Simulation summary

Formula	Case	Method	Remark	Result
amorphous InGaZnO4	Zn atom (bonded to 4 O at 1.91 to 2.07 Å), no defects, quench #8	r²SCAN with semicore states	such values missed their lab check; a learned potential made the glass	⁶⁷Zn quadrupolar coupling constant C_Q 34.5 MHz
gaseous GeH2FCl	name: chlorofluorogermane	CCSD(T)//ωB97X-D3(BJ)	-	vertical ionization energy 11.92 eV
benzene adsorbed on amorphous Al2O3 with 7.2 OH per nm²	coverage 0.90 per nm², intact	r²SCAN+rVV10	not checked against measurements; one small patch, and a learned potential made the glass; the surface is metastable, as it has a lower form	adsorption energy, negative when adsorption is favourable -0.68 eV
gas-phase reaction In(OEt)3 + H2S → In(OEt)2(SH) + EtOH	-	CCSD(T)//PBE0-D3(BJ)	not checked against measurements	ΔH_298K for the reaction -58.2 kJ/mol